hybrid DFT (HSE06) predicts that Sc at the Hf position (Sc_Hf) in ferroelectric orthorhombic HfO2 (charge 0, spin 1/2, about C1 symmetry, nucleus: O with 3 Hf at 2.10 to 2.19 Å and 1 Sc at 2.31 Å, 2.77 Å from the atom with the most spin) (remark: a lower, rearranged state exists; the electron may be partly the host's own) has a Np↑ − Np↓ in the atom's PAW sphere of 0.019 electrons. hybrid DFT (HSE06) gives B on Si's site next to a vacancy of O in HfSiO4 [I41/amd] (charge +2, spin 1/2, about Cs symmetry, nucleus: O with 1 Si at 1.63 Å and 2 Hf at 2.09 to 2.40 Å, 2.57 Å from the atom with the most spin, mean of 2 alike) a Np↑ − Np↓ in the atom's PAW sphere of 0.056 electrons. hybrid DFT (HSE06) gives Al on Zr's site next to Y on Zr's site in monoclinic ZrO2 [P21/c] (charge -1, spin 1/2, about C1 symmetry, nucleus: O with 1 Al at 1.89 Å, 1 Zr at 2.17 Å and 1 Y at 2.57 Å, with the most spin) (remark: this charge is never the stable one) a Np↑ − Np↓ in the atom's PAW sphere of 0.475 electrons. hybrid DFT (HSE06) predicts that a N–Ge defect pair (N_O–Ge_Y) in C-type Y2O3 (charge +3, spin 1/2, on the Y site with 6 O at a mean 2.28 Å, about C1 symmetry, nucleus: N with 1 O at 1.35 Å, 1 Ge at 1.90 Å and 1 Y at 3.13 Å, part of the defect and with the most spin) has a Np↑ − Np↓ in the atom's PAW sphere of 0.473 electrons. hybrid DFT (HSE06) predicts that an O–Y defect pair (O_i–Y_Al) in α-Al2O3 (charge +2, spin 1, about C1 symmetry, nucleus: O with 1 O at 1.38 Å and 3 Al at 1.88 to 2.04 Å, 5.26 Å from the atom with the most spin) has a Np↑ − Np↓ in the atom's PAW sphere of 0.037 electrons. hybrid DFT (HSE06) predicts that Sr on La's site next to interstitial H in hexagonal La2O3 [P-3m1] (charge -1, spin 1/2, about Cs symmetry, nucleus: O with 4 La at 2.34 to 2.45 Å and 1 H at 2.50 Å, 2.5 Å from the atom with the most spin, mean of 3 alike) (remark: this charge is never the stable one) has a Np↑ − Np↓ in the atom's PAW sphere of 0.044 electrons. hybrid DFT (HSE06) gives an Ir interstitial defect (Ir_i) in β-Si3N4 (charge +1, spin 1, about S6 symmetry, nucleus: N with 3 Si at 1.76 Å and 1 Ir at 2.46 Å, 2.46 Å from the atom with the most spin, mean of 6 alike) a Np↑ − Np↓ in the atom's PAW sphere of 0.043 electrons. hybrid DFT (HSE06) gives a Fe–Be defect pair (Fe_Ga–Be_Ga) in GaN (charge 0, spin 3, about C1 symmetry, nucleus: N with 3 Ga at 1.94 Å, 3.83 Å from the atom with the most spin) (remark: a state with opposed spins is lower; not HSE06's ground state) a Np↑ − Np↓ in the atom's PAW sphere of 0.516 electrons. hybrid DFT (HSE06) gives a Si–N defect pair (Si_Ga–N_P) in GaP (charge 0, spin 1/2, about Cs symmetry, nucleus: N with 1 Si at 1.83 Å and 3 Ga at 2.12 to 2.14 Å, part of the defect, 1.83 Å from the atom with the most spin) (remark: probably depends on the cell's size) a Np↑ − Np↓ in the atom's PAW sphere of -0.008 electrons.